DFT results

Task: estimate the MACE-MPA-0 (machine-learned potential) result for LaNi3Zn2 (110) (space group Cmcm) (6.1 Å thick film).
Answer: surface energy 1.10 J/m2

Task: estimate the PET-OMat-S (machine-learned potential) result for Ru_Os in PuOsB4 (space group Cmmm) (substituted fraction x = 1/4) (remark: not the ground state).
Answer: substitution energy -0.27 eV

Q: What does r²SCAN give for S_F in RbCuFCl2 (space group I4/mcm) (substituted fraction x = 1/6)?
A: The lattice constant a is 7.485 Å, the lattice constant c is 7.895 Å, the mean distance from the doped site to its 2 nearest neighbours is 2.231 Å and the change in volume per atom is 2.502 %.

Q: What does HSE give for MgLa2SnO6 (11-20) (space group R-3) (11.4 Å thick film)?
A: The electron affinity is 2.56 eV.

Q: What does GGA-PBEsol give for a (101)-oriented film of Zr5Ga3 (~7 Å thick, outermost Ga replaced by In)?
A: The work function is 3.86 eV.

Task: estimate the MS2 result for Hf_Ta in baddeleyite-type TaNO (substituted fraction x = 1/8) (remark: doubtful: it includes the strain energy of another functional's geometry).
Answer: substitution energy 0.03 eV

Q: What does WC give for Ga5N2PAs2 (11-20) (space group R3m) (3.6 Å thick film)?
A: The ionization energy is 5.51 eV.

Q: What does r²SCAN+rVV10 give for Co_Pt (next to 4 Pt and 8 Ti) in Ti5Pt3 (space group Cmmm) (substituted fraction x = 1/12)?
A: The density of states within about 0.4 eV of the Fermi level is 1.137 states/eV per atom.